We ran HSE06 + one-dimensional multiphonon theory on substitutional carbon on the oxygen site in hexagonal La2O3 (spin-polarized, total moment 1 μB at charge state +1 and 2 μB at charge state 0, not the lowest-energy structure but a metastable one at charge state 0) (remark: one charge is never the lowest (negative U); from an extrapolated curve; near or past the s-wave limit, so it only shows fast capture; such values missed their lab check badly, and real capture can be far faster) and found that its direct non-radiative multiphonon capture cross-section for electrons at 300 K, defect initially in charge state +1 is 4.5e-14 cm², its direct non-radiative multiphonon capture cross-section for electrons at 150 K, defect initially in charge state +1 is 8.5e-14 cm², its direct non-radiative multiphonon capture cross-section for electrons at 450 K, defect initially in charge state +1 is 3e-14 cm², its electron trapping coefficient at 300 K via direct multiphonon emission, trap charge state +1 prior to capture is 5.2e-07 cm³/s and its activation energy of the electron capture cross-section near 300 K, charge state +1 is -0.02 eV.
When Mg on Zr's site next to Nb on Zr's site in monoclinic ZrO2 (space group P21/c) (in its lowest form at each charge) is calculated with HSE06 (remark: the supercell may bias an open shell's anisotropy; not checked against measurements), the hydrostatic strain-induced shift in formation energy for charge state q = -2 at ΔV/V = -1.5%, with EF at the valence band maximum is -12 meV, the hydrostatic strain-induced shift in formation energy for charge state q = -2 at ΔV/V = +1.5%, with EF at the valence band maximum is 44 meV, the E_form(ε_biax = -2%) − E_form(ε_biax = 0), (001) plane, q = -2, EF = EV is 79 meV, the E_form(ε_biax = +2%) − E_form(ε_biax = 0), (001) plane, q = -2, EF = EV is -48 meV, the strain-induced shift in formation energy for charge state q = -2 with EF at the valence band maximum, uniaxial stress along [100], ε = -1% is 60 meV and the strain-induced shift in formation energy for charge state q = -2 with EF at the valence band maximum, uniaxial stress along [100], ε = +1% is -62 meV.
We ran r2SCAN on a Ga atom (bonded to 4 O; 3.93 Å from the defect) at an O vacancy holding two H (charge 0; as two H on metals; the missing O was bonded to 2 In and 2 Zn; nearest metals In at 2.0 Å, Zn at 2.0 Å, Zn at 2.2 Å, In at 2.7 Å and Ga at 3.3 Å) in amorphous InGaZnO4 (cooled at 3 K/ps) (remark: such values missed their lab check; a learned potential made the glass) and found that its ⁷¹Ga quadrupolar coupling constant C_Q is -20.3 MHz and its quadrupolar asymmetry is 0.73.
When a surface In atom (bonded to 3 P, and to O of the adsorbate; 0.5 Å below the adsorbate-free surface's top heavy atom) beside intact adsorbed iPrOH on pristine InP (110) facet (θ = 0.68 nm⁻²) is calculated with HSE06 ΔSCF on r2SCAN+rVV10 geometries (remark: its lab check passed, but had no case like this), the In 3d5/2 CLS relative to the substrate component is 0.13 eV.
When an O atom (bonded to 2 In and 2 Zn; 3.20 Å from the defect) at interstitial H (charge -1; as a hydroxyl; nearest metals Zn at 2.6 Å, Zn at 2.6 Å, In at 2.6 Å, In at 2.6 Å and Ga at 2.7 Å) in amorphous In-Ga-Zn-O (In:Ga:Zn = 5:1:3) is calculated with LAK on r2SCAN geometries (remark: such values missed their lab check; a learned potential made the glass; metals trap two of the electrons, and in HSE06 such forms are almost never as stable as charge +1; includes a lasting rearrangement of the glass), the ¹⁷O NMR quadrupolar coupling parameter C_Q is -0.42 MHz.
We ran r2SCAN+rVV10 on C2H6 on unpassivated AlN(10-10) (adsorbed without dissociation, 1.08/nm²) and found that its d_min(C_ads-Al_surf) is 2.55 Å, its largest change in C-H bond length on adsorption is 0.021 Å and its largest adsorption-induced change in C-C bond length is 0.003 Å.
When a native carbon interstitial paired with a native carbon interstitial in C (space group Fd-3m) (charge 0, C1 symmetry, further mode above the host's phonon bands: the 6th highest of 8 calculated, largest on a C with 4 C as neighbours) is calculated with r2SCAN (remark: the defect has a further local mode, which wasn't calculated), the harm. freq. is 1419 cm-1.
When a CuInP2S6-type monolayer of CuSbP2S6 (in a form that is antipolar, with alternate rows of cells reversed, on the polar form's lattice) is calculated with PBEsol (remark: not checked against measurements), the total-energy difference E_tot − E_tot(polar) is -12.2 meV per 10-atom cell.